{"formula": "Al₁₀NbTi", "sg": "P312", "xc": "DFT-r2SCAN", "volume per atom [Å3/atom]": 16.0}
{"formula": "Al₉MoRhW", "sg": "P312", "xc": "MACE-MPA-0 (machine-learned potential)", "lowest ω_opt(Γ) (< 0 if imaginary) [cm^-1]": 92.49}